Ti₇Rh (Im3̄m)
functional: DFT (r2SCAN)
density: 5.52 g/cm³
energy above competing phases: 68 meV/atom
cohesive energy: 4.96 eV/atom
states at Fermi level: 0.91 per eV per atom

Bi8Al16PoSe31 (P1)
functional: HSEsol
density: 5.23 g/cm³
energy above competing phases: 11 meV/atom

Ce2CuGe (Pmn21)
functional: DFT (r2SCAN)
density: 6.95 g/cm³
energy above competing phases: 47 meV/atom
cohesive energy: 4.45 eV/atom
states at Fermi level: 0.86 per eV per atom

YIn(PO₄)₂ (I4̄m2)
functional: r2SCAN+rVV10
density: 4.77 g/cm³
energy above competing phases: 23 meV/atom
cohesive energy: 5.88 eV/atom

1T-HfS2 (P-3m1)
functional: rev-vdW-DF2
density: 6.08 g/cm³
energy above competing phases: -68 meV/atom
experimental value: density 6.03 g/cm³

Fe₃Co₃Ge₂ (Pmmm)
functional: DFT (r2SCAN)
density: 8.75 g/cm³
energy above competing phases: 70 meV/atom
cohesive energy: 4.59 eV/atom
states at Fermi level: 0.30 per eV per atom

NiTc3O8 (R-3m)
functional: r2SCAN+U+rVV10
density: 5.76 g/cm³
energy above competing phases: 245 meV/atom
states at Fermi level: 0.38 per eV per atom

ZnTe (P6₄22)
functional: r2SCAN+rVV10
density: 6.29 g/cm³
energy above competing phases: 141 meV/atom
cohesive energy: 2.49 eV/atom
experimental value: ZnTe (F-43m): cohesive energy 2.4 eV per atom; ZnTe (zincblende, F-43m): density 5.639 g/cm³

LaZrSbO6 (P312)
functional: r2SCAN+rVV10
density: 5.74 g/cm³
energy above competing phases: 58 meV/atom
cohesive energy: 6.31 eV/atom

Y₂Fe₁₄Ga₃C₂ (C2/m)
functional: DFT (r2SCAN)
density: 7.17 g/cm³
energy above competing phases: 88 meV/atom
cohesive energy: 4.74 eV/atom
states at Fermi level: 0.51 per eV per atom

CsNbN₂ (Fd3̄m)
functional: r2SCAN+rVV10
density: 4.83 g/cm³
energy above competing phases: 15 meV/atom
cohesive energy: 5.33 eV/atom

Ca₃Mn₂O₇ (Cmc2₁)
functional: r2SCAN+U
density: 4.28 g/cm³
energy above competing phases: 5 meV/atom